tetragonal ZrHfGe₂O₈ (space group I4̄) by GGA-PBE => cell length a 4.911 angstrom, lattice parameter c 10.65 angstrom, ρ_calc 7.021 g/cm³, mean nearest-neighbour distance 1.862 angstrom, shortest O–neighbor distance in the first coordination shell 1.804 angstrom, maximum first-shell bond length around oxygen 1.806 angstrom